DFT results

Q: What does r2SCAN+rVV10 give for a Pca2_1 HfO2 (101) slab in vacuum (8 cation layers) (polar axis [001], NH occupying surface O sites at a coverage of 3 per 36 Å² on each face) (remark: not checked against measurements; includes the effect of the field from its faces' net charge; it may have no barrier to the lower form; only metastable)?
A: The surface excess stress per side of the slab, parallel to the 5.01 Å cell axis (negative if compressive) is -3.51 N/m, the excess stress per surface transverse to the 5.01 Å cell edge (positive values tensile) is 3.02 N/m and the absolute in-plane excess shear stress per surface parallel to the 5.01 Å cell edge is 0.63 N/m.